First-principles data

[r²SCAN] L12-ordered Fe3Au (remark: doubtful): mean Fermi speed = 3.053 10⁵ m/s
[GGA-PBEsol] MoSiC2 (P3m1), +3% equibiaxial strain in (10-10): mean Fermi speed = 3.545 10⁵ m/s, E(ε) − E(0) = 27.71 meV atom⁻¹, avg. in-plane stress (+ = tension) = 12.51 GPa